[r2SCAN+rVV10] C8H8ClNO [Cc]: distance to the next valence band = 0.00 eV
[r2SCAN+rVV10] Ac1 At1 S1 [R-3m]: distance to the next valence band = 0.32 eV
[r2SCAN+rVV10] Ba2 Mg1 Sb2 [Ibam]: distance to the next valence band = 0.02 eV
[r2SCAN] N7 Sr5 W2 [P-1]: distance to the next valence band = 1.25 eV
[r2SCAN] Bi2 F4 S1 [P42/mnm]: distance to the next valence band = 0.00 eV
[r2SCAN] Hf1 O6 Sn1 Sr2 [P21/c]: distance to the next valence band = 0.00 eV
[r2SCAN+rVV10] Pt1 S2 [R-3m]: distance to the next valence band = 0.31 eV
[r2SCAN+rVV10] Y6NiBr10 [P-1]: distance to the next valence band = 0.11 eV
[r2SCAN] BaAuNpO6 [C2]: distance to the next valence band = 0.02 eV
[r2SCAN+rVV10] Pb1 Sr1 Te2 [P4/mmm]: distance to the next valence band = 0.49 eV
[r2SCAN] H6 Ir1 Li1 Sr1 [F-43m]: distance to the next valence band = 0.00 eV
[r2SCAN+rVV10] Bi1 Cu1 Pd1 Te3 [P212121]: distance to the next valence band = 0.00 eV
[r2SCAN+rVV10] C10H8ClNO [P-1]: distance to the next valence band = 0.18 eV
[r2SCAN] RbNdO2 [R-3m]: distance to the next valence band = 0.00 eV
[r2SCAN] Ca1 Mg1 O6 Te2 [C2/c]: distance to the next valence band = 0.13 eV
[r2SCAN+rVV10] Er1 K3 Se6 Tm2 [C2/m]: distance to the next valence band = 0.00 eV